the study of adsorption in HSE06 (starting from r2SCAN's structures) predicts that the (10-10) surface plane of KMo3Se3 [P63/m] (remark: at this coverage) has a HSE06-calculated hydrogen adsorption energy ΔE_H of 1.06 eV, a ΔE_ads(OH) at the HSE06 level of 0.697 eV and a HSE06 adsorption energy difference E_ads(H) − E_ads(OH) of 0.37 eV.
the study of adsorption in HSE06 (starting from r2SCAN's structures) predicts that the (100) surface plane of TiMo7 [P4/mmm] has a HSE06-calculated hydrogen adsorption energy ΔE_H of -1.063 eV.
the study of adsorption in HSE06 (starting from r2SCAN's structures) gives the (102) surface plane of MgZn3S4 [I-42m] (slab: large) a HSE06-calculated hydrogen adsorption energy ΔE_H of 1.92 eV.
the study of adsorption in HSE06 (starting from r2SCAN's structures) gives the (100) surface plane of Ti4C2O [C2/m] a HSE06-calculated hydrogen adsorption energy ΔE_H of -1.52 eV.
the study of adsorption in HSE06 (starting from r2SCAN's structures) gives the (100) surface of rock-salt NbC [Fm-3m] a HSE06-calculated hydrogen adsorption energy ΔE_H of 0.321 eV.
the study of adsorption in HSE06 (starting from r2SCAN's structures) predicts that the (210) surface plane of WCrB [Pnma] has a HSE06-calculated hydrogen adsorption energy ΔE_H of -1.14 eV.
the study of adsorption in HSE06 (starting from r2SCAN's structures) gives the (010) surface plane of InAlN2 [Pmc21] a HSE06-calculated hydrogen adsorption energy ΔE_H of -1.40 eV.
the study of adsorption in HSE06 (starting from r2SCAN's structures) gives the (112) surface plane of HfNb2Mo [Immm] a HSE06-calculated hydrogen adsorption energy ΔE_H of -1.13 eV, a HSE06-calculated nitrogen adsorption energy ΔE_N of -2.95 eV and an E_ads(H) − E_ads(N) (HSE06) of 1.82 eV.
the study of adsorption in HSE06 (starting from r2SCAN's structures) predicts that the (100) surface of BiNiSe [P213] has a HSE06-calculated hydrogen adsorption energy ΔE_H of 0.12 eV, a HSE06-calculated sulfur adsorption energy ΔE_S of 0.17 eV and an E_ads(H) − E_ads(S) (HSE06) of -0.05 eV.
the study of adsorption in HSE06 (starting from r2SCAN's structures) predicts that the (001) surface plane of BaRu2B2 [I4/mmm] (slab: large) has a HSE06-calculated hydrogen adsorption energy ΔE_H of -0.234 eV.
the study of adsorption in HSE06 (starting from r2SCAN+rVV10's structures) predicts that the (110) surface plane of Ag3NbTe2Se2 [Cmm2] has a HSE06-calculated hydrogen adsorption energy ΔE_H of 1.08 eV.
the study of adsorption in HSE06 (starting from r2SCAN's structures) predicts that the (100) surface of BiPdS [P213] has a HSE06-calculated hydrogen adsorption energy ΔE_H of 0.03 eV, a HSE06-calculated sulfur adsorption energy ΔE_S of 0.30 eV and an E_ads(H) − E_ads(S) (HSE06) of -0.27 eV.